DFT results

Compound, Space group, System, Theory, Remark, Result
Co2Mn0.25Nb0.75Ga, Fm-3m, random alloy, r2SCAN meta-GGA, -, mean sizes of spin moments in atomic spheres (Co) 1.03 μB; mean sizes of spin moments in atomic spheres (Nb) 0.14 μB; mean sizes of spin moments in atomic spheres (Mn) 3.35 μB
4H-carborundum, #186, "point defect Ruᵢ, optimal growth conditions for forming the defect", r2SCAN with HSE06 band edges, -, formation energy with Fermi level in mid gap 8.11 eV
HfAs₈O₁₈, #15, "point defect Hᵢ, optimal growth conditions for forming the defect", r2SCAN with HSE06 band edges, -, formation energy with Fermi level at valence band top (charge +1) -1.21 eV; formation energy with Fermi level at valence band top (charge 0) 1.95 eV; formation energy with Fermi level at valence band top (charge -1) 4.60 eV
strontium tin oxide (SrSnO₃), #63, -, r2SCAN with HSE06 band edges, -, p type limit above valence band 1.07 eV; n type limit below conduction band 0.12 eV
Gd₄Mo₄O₁₁(0 1 0), #55, "terminated by Gd over Gd and 4 O, from the bulk band edges", r2SCAN+U, -, ionization potential 2.01 eV
apatite-type Ba₅Mn₃O₁₂F(0001), -, terminated by a half layer of Ba over 3 O, r2SCAN+U, -, moment within spheres of topmost atoms (Mn) 1.53 μB
Li₄SrP₂, #166, point defect O_P, HSE06 hybrid DFT, -, transition level above valence band (+1/0) 1.62 eV; transition level below conduction band (+1/0) 0.03 eV; transition level above valence band (0/-1) 1.65 eV; transition level below conduction band (0/-1) 0.00 eV
SiAs₄Se₈, #216, point defect V_As, r2SCAN+rVV10 with HSE06 band edges, further charges may be stable, transition level above valence band (+1/-1) 0.26 eV; transition level below conduction band (+1/-1) 0.77 eV; transition level above valence band (-1/-2) 0.45 eV; transition level below conduction band (-1/-2) 0.58 eV; transition level above valence band (-2/-3) 0.52 eV; transition level below conduction band (-2/-3) 0.51 eV
Ag4SiO4, P42/n, "(100) surface, ending in Ag (out of AgO) over O (out of AgO), Ag, O, Si, O, Ag, AgO, AgO and Ag", r2SCAN meta-GGA, -, surface energy 0.88 J/m²
α-aluminum(III) oxide, #167, point defect N_O, r2SCAN with HSE06 band edges, further charges may be stable, zero phonon line (electron capture at charge 0) 4.94 eV; relaxation energy (electron capture at charge 0) 1.38 eV; mean phonon energy (electron capture at charge 0) 82 meV; lower bound on the Huang Rhys factor (electron capture at charge 0) 16.8; classical barrier to nonradiative capture (electron capture at charge 0) 2.30 eV; emission peak if radiative (electron capture at charge 0) 3.56 eV
monoclinic Nb₆C₅, -, dilute Al dopant, r2SCAN meta-GGA, it replaces Nb, heat of solution at saturation 1.20 eV; change of volume -2.6 Å³ per solute atom
HfTaSe₄, #10, -, r2SCAN+rVV10, -, exfoliation energy 19.6 meV/Å²; exfoliation energy 74 meV/atom; exfoliation energy from a better stacking 21.6 meV/Å²; layer states at Fermi level 0.33 per eV per atom; layer work function 4.95 eV